DFT results

We ran r2SCAN+rVV10 on strontium gold nitride (Sr5Au2N2) (#12) and found that its average interband ε₂ between 800 and 2500 nm is 12. We ran r2SCAN on intermetallic SrAgSn3 (#107) and found that its real permittivity ε′ at 633 nm is 4.4 and its ε″(633 nm) is 21. We ran r2SCAN on intermetallic CaNi4In6 (#121) and found that its ε″ (interband, 3 eV) is 18 and its ε″ (interband, 5 eV) is 6.8. When intermetallic Au4Ga (#65) is calculated with r2SCAN, the elastic modulus c11 is 149 GPa, the elastic modulus c12 is 107 GPa, the elastic modulus c13 is 137 GPa, the elastic modulus c22 is 120 GPa, the elastic modulus c23 is 115 GPa and the elastic modulus c33 is 150 GPa.